Q: What does GW (G0W0@r²SCAN) give for zinc-blende CoO?
A: The calculated band gap is 1.07 eV.

Q: What does r²SCAN+rVV10 give for Rb3Dy3PaS8 in R-3m?
A: The electrons per atom (filled shells, S 3p) is 4.8 and the band centre from the valence band top (filled shells, S 3p) is -3.51 eV.

Q: What does DFT-r2SCAN give for TiNbCr₄ in F4̄3m (remark: metallic, and in good metals electrons carry most of the heat)?
A: The bulk over shear modulus is 2.79, the longitudinal sound speed is 6.86 km/s, the transverse sound speed is 3.38 km/s, the mean sound speed is 3.79 km/s, the Debye temperature is 474 K and the minimum lattice thermal conductivity is 1.3 W/(m K).

Q: What does r²SCAN+U give for K₂PuO₄ in I4/mmm?
A: The largest spin moment within a sphere is 1.86 μB.